With DFT-HSE06, we obtain for BaPb2F6 (C2/m) a calculated VBM–CBM gap of 5.1 eV.

Calculations on LaYS2 (P4/mmm) with DFT-r2SCAN yield a Drude plasma energy ħΩ_p of 6.07 eV, a root-mean-square Fermi velocity of 7.58 ×10⁵ m/s, a ρ0 × λ of 11.1 ×10⁻¹⁶ Ω m², a lowest Drude plasma frequency of 6.05 eV, a max. plasma freq. of 6.12 eV and a ρλ along the most favorable axis of 10.8 ×10⁻¹⁶ Ω m².

Calculations on CsRb2PuF6 (P21/c) with DFT-HSE06 yield a calculated smallest direct gap of 3.29 eV.

With DFT-r2SCAN, we obtain for PdPtSn2 (P21/m) a formation energy from the elements of -0.4 eV per atom.

With DFT-r2SCAN, we obtain for ScPd8Sb2 (C2/m) a Sc 3d contribution to N(EF) in states per eV per Sc atom of 0.35, a Pd 4d contribution to N(EF) in states per eV per Pd atom of 0.23, a Sb 5s contribution to N(EF) in states per eV per Sb atom of 0.053 and a Sb 5p contribution to N(EF) in states per eV per Sb atom of 0.44.

Calculations on Sr5Au2Bi (I4/mcm) with DFT-r2SCAN yield a N(EF) of 0.46 per eV per atom.

Calculations on Bi3Te2Cl10 (P-1) with r2SCAN+rVV10 yield a calculated Eg^dir (with SOC) of 1.42 eV.

With r2SCAN+rVV10 shifted to the HSE06 gap, we obtain for ScPSe3S (P-1) a refractive index (589 nm, 41° from c) of 2.71, a refractive index for 589 nm light polarised at an angle of 38° to the b-axis of 2.88 and a n(589 nm) at 5° from the a axis of 3.09.

Calculations on CaAu3 (Pmmn) with DFT-r2SCAN yield a first-neighbor distance r(Au–Au) of 2.93 Å and a minimum Ca–Au interatomic distance of 2.96 Å.

Calculations on C5H4BrClCuN (P21/c) with r2SCAN+rVV10 yield a bulk/shear modulus ratio of 2.80, a longitudinal wave speed cL of 2.95 km/s, a transverse speed of sound of 1.45 km/s, an average acoustic velocity of 1.63 km/s, a Debye temperature (ΘD) of 207 K and a minimum lattice thermal conductivity κ_min of 0.60 W m⁻¹ K⁻¹.

Calculations on K6Au2HgO (C2/m) with DFT-r2SCAN yield an Au 5d contribution to N(EF) in states per eV per Au atom of 0.016, a Hg 5d contribution to N(EF) in states per eV per Hg atom of 0.005 and an O 2p contribution to N(EF) in states per eV per O atom of 0.14.

With r2SCAN+U+rVV10, we obtain for K2TlVCl6 (P-1) a Bader partial charge averaged over K sites of 0.88 e, a Bader partial charge averaged over Tl sites of 0.75 e, a Bader partial charge averaged over V sites of 1.79 e and a Bader partial charge averaged over Cl sites of -0.72 e.

Calculations on GdTa6Cl18 (R-3) with r2SCAN+rVV10 yield a site-resolved magnetic moment (Gd) of 6.95 μB and a site-resolved magnetic moment (Ta) of 0.06 μB.

With DFT-HSE06, we obtain for CsLiZnPo2 (I-4m2) a calculated VBM–CBM gap of 1.5 eV.

Calculations on CoRuP (Pnma) with DFT-r2SCAN yield a slope of ln(magnetic moment) vs. ln(volume) of 1.32 and a bulk modulus of 253 GPa.

Calculations on Zr2RuPt3Si4 (P-4m2) with DFT-r2SCAN (remark: metallic, and in good metals electrons carry most of the heat) yield a bulk/shear modulus ratio of 2.72, a longitudinal wave speed cL of 5.36 km/s, a transverse speed of sound of 2.66 km/s, an average acoustic velocity of 2.99 km/s, a Debye temperature (ΘD) of 353 K and a minimum lattice thermal conductivity κ_min of 0.94 W m⁻¹ K⁻¹.

With DFT-r2SCAN, we obtain for V5W2Cr2 (P-1) a net magnetization of 0.0 μB per atom.

With DFT-r2SCAN, we obtain for SrCaGa2N2 (P4mm) a spectral extent of optical hyperbolicity of 0.26 eV and an average interband ε₂ between 800 and 2500 nm of 9.1.

With DFT-HSE06, we obtain for CuHfF6 (C2/m) a highest Cu on-site moment magnitude within atom-centered spheres of 0.86 μB.

With DFT-r2SCAN, we obtain for Cs2LiIrH6 (P-3m1) an electron mass m* in the basal (ab) plane of 0.88 m_e and an electron effective mass along c of 0.73 m_e.

With DFT-r2SCAN, we obtain for TiW2 (I4/mmm) an ε2 at 0.5 eV excluding the intraband (Drude) term of 40, an ε2 at 0.75 eV excluding the intraband (Drude) term of 32, an ε2 at 1 eV excluding the intraband (Drude) term of 26, an ε2 at 1.25 eV excluding the intraband (Drude) term of 24, an ε2 at 1.5 eV excluding the intraband (Drude) term of 29 and an ε2 at 2 eV excluding the intraband (Drude) term of 25.

Calculations on MoPd2Au (P4/mmm) with DFT-r2SCAN yield a modulus of rigidity of 69.9 GPa, a tensile modulus of 188 GPa, a transverse contraction ratio of 0.34, a D_calc of 13.5 g/cm^3, a bulk modulus of 196 GPa and a universal anisotropy index A^U of 0.67.

With DFT-r2SCAN, we obtain for LaPuCd2As2O2 (P4mm) a separation of the two highest valence bands in the VBM spin channel of 0.68 eV.

Calculations on CaSc2Ag3 (P4/mmm) with DFT-r2SCAN yield a volume-normalized absorption cross section of a small nanosphere in water (400–700 nm) of 33 μm²/μm³ and a volume-normalized absorption cross section of a small nanosphere in water (700–1350 nm) of 8.6 μm²/μm³.

Calculations on C15H23NO5 (P1) with r2SCAN+rVV10 yield an electron effective mass m* of 4.70 m_e.

Calculations on ZrAu2Zn (Pmmn) with DFT-r2SCAN yield a N(EF) of 0.38 per eV per atom.

With r2SCAN+rVV10, we obtain for K4Na2AsP (P-6m2) a minimum Na–As interatomic distance of 3.03 Å, a minimum Na–P interatomic distance of 3.03 Å, a first-neighbor distance r(K–K) of 3.35 Å and a minimum K–P interatomic distance of 3.43 Å.

Calculations on K2SrHfTe4 (P2/m) with DFT-HSE06 yield a calculated VBM–CBM gap of 1.0 eV.

Calculations on SrMnOS (Cmc21) with DFT-r2SCAN yield a stiffness matrix element C11 of 110 GPa, a stiffness matrix element C12 of 55.9 GPa, a stiffness matrix element C13 of 29.5 GPa, a stiffness matrix element C22 of 93.3 GPa, a stiffness matrix element C23 of 36.4 GPa and a stiffness matrix element C33 of 134 GPa.

Calculations on YbPdCu4 (F-43m) with DFT-r2SCAN yield an Yb 5d contribution to N(EF) in states per eV per Yb atom of 0.38, an Yb 4f contribution to N(EF) in states per eV per Yb atom of 1.20, a Pd 4d contribution to N(EF) in states per eV per Pd atom of 0.16 and a Cu 3d contribution to N(EF) in states per eV per Cu atom of 0.068.

Calculations on Rb4AuHCl2 (P2/m) with r2SCAN+rVV10 yield an electron occupation of the 3p subshell per chlorine atom of 5.8 and a Cl 3p-band center vs. VBM (occupied states) of -2.55 eV.

With DFT-r2SCAN, we obtain for Sc2Ir5ZnB2 (P4/mbm) an EFG tensor eigenvalue Vzz for Sc of -1.30 ×10²¹ V/m², a scandium electric field gradient (EFG) asymmetry parameter of 0.30, an abs(CQ) for Sc of 6.91 MHz, a Sc NQR frequency ν_NQR (highest line) of 1.47 MHz, an EFG tensor eigenvalue Vzz for Zn of 1.96 ×10²¹ V/m² and a zinc electric field gradient (EFG) asymmetry parameter of 0.00.